compound, space group, theory, enthalpy of formation [eV atom⁻¹]
orthorhombic ThOs, #63, r2SCAN+rVV10, -0.3